Cs2Mn4Se5 in I4/m
functional: r2SCAN+rVV10
calculated band gap: 2.22 eV

ZnBeO2 in Pna21
functional: the study of doping limits (r2SCAN, against HSE06's band edges)
p-type doping limit above the valence-band top: 0.59 eV
n-type doping limit below the conduction-band bottom: 0.10 eV

holmium titanate pyrochlore
functional: DFT-r2SCAN
remark: 4f moments left out
net moment: 0.00 μB per atom

Sr3GaN3 in P21/c, (100) surface
functional: r2SCAN+rVV10
ionization potential: 2.14 eV